First-principles data

When the aqueous cleavage of the Si-H bond of SiH2(SiH3)-H (a cluster model of silicon) by acid hydrolysis with H3O⁺ (3 further explicit waters, etchant at 1 mol/L, direct path with no adduct) is calculated with PBE0-D3(BJ)/SMD//B3LYP-D4 (remark: this method missed its lab check; a structure keeps a stray imaginary mode; probably too high, as the hydronium must stay beside the bond), the Gibbs energy of the product complex relative to the separated reactants (25 °C) is 2.0 kJ/mol.
When solid La(C11H20NO2)3 (C11H20NO2 has SMILES COCCN=C(C)C=C([O-])C(C)(C)C) (molecular crystal, SG P21/c, 4 f.u./primitive cell, hypothetical packing modeled on the Gd analog) is calculated with rev-vdW-DF2, the mean La-O bond length is 2.519 Å, the mean La-N bond length is 2.656 Å, the shortest intermolecular O-H contact is 2.33 Å, the shortest intermolecular C-H contact is 2.63 Å and the shortest intermolecular H-H contact is 2.15 Å.
When gallium diffusion via vacancies in WSi2 in No. 139 (substitutional on the Si site, paired with V_Si) is calculated with optB86b-vdW on r2SCAN geometries (remark: not checked against measurements; may not be converged with the cell's size), the solute-vacancy binding energy (positive if they attract) is -0.13 eV.
When a Ga atom (bonded to 5 O; 2.95 Å from the defect) at interstitial H (charge -1; as H on metal; nearest metals In at 2.0 Å, In at 2.0 Å, Ga at 3.0 Å, Ga at 3.2 Å and In at 3.5 Å) in non-crystalline In-Ga oxide of metal composition In:Ga = 2:1 is calculated with HSE06 on r2SCAN geometries (remark: such values missed their lab check; a learned potential made the glass; usually not the lowest form at this charge; includes a lasting rearrangement of the glass), the quadrupole coupling C_Q of ⁷¹Ga is -29.5 MHz.
When the reaction Ni(CH2CHCH2)(Cp)* → Ni(CH2CHCH)(Cp)* + H* on Ni-terminated δ-Ni2Si(100) (axes b < a < c) precovered with 5.7 CH3 per nm² (1.05 nm² cell) is calculated with optB88-vdW//rev-vdW-DF2 (remark: the same calculation in rev-vdW-DF2 missed its lab check on clean surfaces' barriers; the layer rearranges into a higher form than its reference, and a lower one may exist), the activation barrier from the adsorbed reactant is 0.98 eV and the energy of the transition state relative to the gas-phase reactant is 0.11 eV.
We ran r2SCAN ΔSCF on r2SCAN+rVV10 geometries on a C atom (bonded to H, O and 2 C) of intact adsorbed iPrOH on hydroxylated monoclinic HfO2(-111), with 2.3 terminal OH, 2.3 bridging OH and 2.3 H2O per nm² (coverage 0.76 per nm²) (remark: its lab check passed, but had no case like this) and found that its core-level C 1s binding energy (from the vacuum level of the adsorbate-free surface, calibrated to one measured line) is 291.88 eV.
When the gas-phase protolysis Ru(C2H5)Cp(CO)2 + HBr → RuCpBr(CO)2 + C2H6 is calculated with PW6B95-D3(BJ)//ωB97X-D3(BJ) (remark: the same calculation in ωB97M-V missed its lab check on activation energies), the transition-state enthalpy at 298 K (relative to the separated reactants, singlet path, step 1 of 2) is 63.2 kJ/mol.
We ran ωB97M-V/SMD//B3LYP-D4 on the cleavage of the Si–N bond of the silicon nitride cluster model Si(NH2)2(OH)-NHSiH3 by HF in aqueous solution (2 additional explicit H₂O, etchant at 1 mol L⁻¹, alternative pathway (associative) rather than the lowest found) (remark: this method missed its lab check; ωB97M-V's Si-N barriers are far below those from measured etch rates) and found that its Gibbs energy barrier at 25 °C (largest rise from the reactants or any minimum reached first) is 69.4 kJ/mol.